- RhO(a) → Rh(a) + O(a) dissociation step on the Rh(211) facet: optB88-vdW//rev-vdW-DF2 (remark: this method puts whole depositions too far uphill) ΔE_rxn (species adsorbed separately) 0.14 eV
- clean Mo(110), adsorbed product of the step SiMe3(NMe2) → SiMe3* + NMe2*, areal coverage of 0.89 per square nanometer: r²SCAN on r²SCAN+rVV10 geometries (remark: the product may have lower forms) work function after adsorption 3.56 eV
- CH₂NH dissociation into CH₂ and NH on the Si-terminated (011) surface of PtSi (lattice axes b < a < c): harmonic transition-state theory on r²SCAN+rVV10//rev-vdW-DF2 (remark: the same calculation in rev-vdW-DF2 missed its lab check on barriers) log10 kf(200 °C) in s⁻¹ -2.7, log10 kf(300 °C) in s⁻¹ 0.3, log10 kf(400 °C) in s⁻¹ 2.4, log10 of the reactive sticking coefficient at 300 °C 0.0
- acetone adsorbed on amorphous SiO2 with 4.1 OH per nm², coverage 0.69 per nm², reacted: its O on 1 Si, 1 of its C on 1 O, inserted into a surface bond, and in the surface 1 Si-O bond opened: RPBE-D3//r²SCAN+rVV10 (remark: the same calculation in r2SCAN+rVV10 missed its lab check; one small patch, and a learned potential made the glass; the surface is metastable, as it has a lower form; other products may be lower) reactive adsorption energy relative to the gas-phase molecule (negative = exothermic) -0.91 eV
- diamond cubic Si [Fd-3m], C on Si's site next to Sb on Si's site, charge -1, atom: C with 3 Si at 1.87 to 1.89 Å, part of the defect: HSE06 ΔSCF on r²SCAN geometries (remark: such values missed their lab check; one k-point can split like atoms by about 0.3 eV) ΔEB(C 1s) relative to C_Si (q = 0) -2.24 eV
- F-43m SiGe containing 7.3×10²⁰ cm⁻³ of Al_Si defects (3.12% of Si sites), long-range-ordered alloy, regularly spaced neutral dopants, constrained to the pristine r2SCAN cell, no SO coupling: HSE06 on r²SCAN geometries (remark: not checked against measurements) ratio of doped to pristine band group velocity at the Fermi level, with supercell folding corrected for 0.99, unfolded spectral weight at the Fermi level 92 %, Al-projected weight of the band at EF 2.5 %, band weight on replaced host atom (undoped, at FS) 1.3 %
- CH₃CH₂CH₂CH₃(ads) → CH₃CH₂CH₂CH₂(ads) + H(ads) on the Pt(111) surface: rev-vdW-DF2 (remark: this method missed its lab check) activation energy (Ea) relative to the adsorbed reactant state 0.66 eV, TS energy vs. gas-phase reactant 0.10 eV
- Ga₂O₃ (amorphous), O atom (neighbours Ga at 1.85 Å (which has 4 O), Ga at 1.86 Å (4 O), Ga at 1.88 Å (4 O)), sample 2, generated by quenching, no defect introduced, smeared by 1 eV, energy axis anchored to the peak position measured for ZnO: LAK with a full core hole on r²SCAN geometries (remark: not checked against measurements; a learned potential made the glass) maximum cross-section σ_max of the 1st of 3 O K-edge absorption peaks 1.23 Mb, X-ray absorption cross-section σ at the 2nd of 3 O K-edge peaks 0.76 Mb, O K-edge absorption cross section at the 3rd of 3 peaks 0.78 Mb
- amorphous InGaZnO4, O atom (bonded to 1 Ga and 3 Zn; 3.45 Å from the defect) at interstitial H (charge +1; as a hydroxyl; nearest metals Ga at 2.5 Å, Zn at 2.5 Å, Zn at 2.5 Å, Zn at 2.6 Å and Ga at 3.0 Å): HSE06 on r²SCAN geometries (remark: such values missed their lab check; a learned potential made the glass) ¹⁷O quadrupolar coupling constant C_Q -2.69 MHz
- gaseous ZnMe(CH2SiMe3), name: methyl(trimethylsilylmethyl)zinc: PBE0-D3(BJ)//ωB97X-D3(BJ) (remark: not checked against measurements) adiabatic ionisation potential (AIP) 8.21 eV
- V_O defect in the interface region of a-SiO₂ on a-InGaZnO₄, 3.1 Å into the amorphous InGaZnO4 from interface 2, total charge 0, reaction: the O vacancy + H2 → 2 H on its cations: RPBE + transition-state theory with a kT/h prefactor (remark: one path at one site in one model; an end point may not be fully relaxed; more than one step, with one saddle converged; the path dips below its end; not checked against measurements) base-10 logarithm of the reverse rate constant (s⁻¹) including zero-point energy at 125 °C 2.0, base-10 logarithm of the reverse rate constant (s⁻¹) including zero-point energy at 400 °C 6.7
- Hf(NEtMe)4 adsorbed on β-Si3N4(0001) with 6.0 NH2 and 6.0 NH per nm², intact molecule, surface coverage 0.67 nm^-2: r²SCAN+rVV10 d_min(H···N) for N-H···N hydrogen bonds donated by the surface 2.31 angstrom, largest Hf-N bond length change upon adsorption 0.016 angstrom, largest C-N bond length change upon adsorption 0.010 angstrom
- YNi₄P₂ [P4₂/mnm, #136], structure optimized with r2SCAN: DFT-r2SCAN ρ₀λ product along a (constant mean free path approximation) 18.9 ×10⁻¹⁶ Ω m², product of bulk resistivity and electron mean free path for current along c, with constant mean free path 12.9 ×10⁻¹⁶ Ω m², resistivity-mean free path product ρλ in the constant-λ approximation (from the orientationally averaged conductivity) 16.4 ×10⁻¹⁶ Ω m²
- gas-phase reaction GaMe(OMe)2 → Ga(OMe)2 + Me: a collision-limit estimate on PBE0-D3(BJ) (remark: not checked against measurements) upper limit of log10 k∞ (k∞ in s⁻¹) at 200 °C -16.0, upper limit of log10 k∞ (k∞ in s⁻¹) at 300 °C -10.0, upper limit of log10 k∞ (k∞ in s⁻¹) at 400 °C -5.8
- Mg/Si co-doped rocksalt AlN with 16.7% Mg and 16.7% Si on the cation sites, zero stress, one Al₃₂Mg₈Si₈N₄₈ special quasirandom structure (SQS): DFT (LDA) (remark: not checked against measurements) unit-cell parameter a 4.023 angstrom
- gas-phase dissociation SiMeF → SiF + CH3: r²SCAN-D4//ωB97X-D3(BJ) (remark: not checked against measurements) bond cleavage energy at 0 K 2.99 eV